Q: What does HSE06 give for K2Mg2SbBi in P21/m?
A: The relative energy vs. P4mm ordering is -0.349 meV per atom.